First-principles data

Crystal & Case & Functional & Remark & Fraction of the mode's kinetic energy on one N atom 1.79 Å from the defect Si atom & Fractional contribution of the defect's silicon atom to the kinetic energy of the mode \\
\hline
gallium mononitride & In$_{Ga}$–Si$_{Ga}$ complex, charge +1, C1 symmetry, local vibrational mode: the 4th highest of 7, mainly a stretch of N-Si & r²SCAN & may lie within the host's longitudinal optical band & 0.54 & 0.16 \\